Ga5MnZr (P4/mmm) by r²SCAN => maximum atomic magnetic moment μ_max 2.57 μ_B, saturation magnetisation μ_0M_s 0.00 T, magnitude of the spin polarization at the Fermi level 0.0 %, energy gain of the FM state over the most stable alternative spin configuration -81 meV per magnetic atom
technetium(IV) bromide (P2/m) by r²SCAN+rVV10 => maximum atomic magnetic moment μ_max 1.92 μ_B, saturation magnetisation μ_0M_s 0.00 T, magnitude of the spin polarization at the Fermi level 0.0 %, energy gain of the FM state over the most stable alternative spin configuration -15.1 meV per magnetic atom
chalcopyrite-type copper iron diselenide by r²SCAN => maximum atomic magnetic moment μ_max 3.43 μ_B, saturation magnetisation μ_0M_s 0.00 T, energy gain of the FM state over the most stable alternative spin configuration -344 meV per magnetic atom
MnZr3Sb5 (P63/mcm) by r²SCAN => maximum atomic magnetic moment μ_max 4.03 μ_B, saturation magnetisation μ_0M_s 0.00 T, magnitude of the spin polarization at the Fermi level 0.0 %, energy gain of the FM state over the most stable alternative spin configuration -9 meV per magnetic atom
FeCoGa (P63/mmc) by PBE => maximum atomic magnetic moment μ_max 2.49 μ_B, saturation magnetisation μ_0M_s 1.05 T, magnitude of the spin polarization at the Fermi level 35 %, energy gain of the FM state over the most stable alternative spin configuration 62 meV per magnetic atom
La2MnAs2Te (Pmmn) by r²SCAN => maximum atomic magnetic moment μ_max 4.07 μ_B, saturation magnetisation μ_0M_s 0.00 T, magnitude of the spin polarization at the Fermi level 0.0 %, energy gain of the FM state over the most stable alternative spin configuration -326 meV per magnetic atom
HfFe3Sr4O12 (R-3) by r²SCAN+U => maximum atomic magnetic moment μ_max 3.37 μ_B, saturation magnetisation μ_0M_s 0.58 T, energy gain of the FM state over the most stable alternative spin configuration 26 meV per magnetic atom
ReMnSr2O6 (I4/mmm) by r²SCAN => maximum atomic magnetic moment μ_max 3.17 μ_B, saturation magnetisation μ_0M_s 0.21 T, magnitude of the spin polarization at the Fermi level 77 %, energy gain of the FM state over the most stable alternative spin configuration 54 meV per magnetic atom; vs measured: ReMnSr2O6 (double perovskite, P21/c): saturation moment per atom 0.28 μB (4.2 K, at 5 T)